First-principles data

At the optB88-vdW//rev-vdW-DF2 level, the reaction Mo(C6H6)2(g) + 3 (CH3)3CNH2(g) → Mo(s) + 3 CH3CN(g) + 9 C2H4(g) (remark: this method missed its lab check, putting depositions too far uphill) shows a ΔrG at 300 °C, pi = 1 bar for every gas of -0.11 eV.